Computed values

Within a search for surface states (r²SCAN), cubic Mg6TiO8 (Fm-3m) (face: (1 0 0), atoms: as cut) is found to have a calculated Eg(surface) of 3.38 eV.